Computed values

V_O defect in amorphous Ga-Sn oxide, Ga/Sn = 1/1, average over sites
functional: HSE06 (relaxed in HSE06)
remark: a learned potential made the glass; probably too shallow; leaves out levels buried in the valence band, so may be too shallow; some of its traps are shallow in r2SCAN, and may ionise in a larger cell
occupied Kohn–Sham defect level relative to the CBM, q = 0: -1.81 eV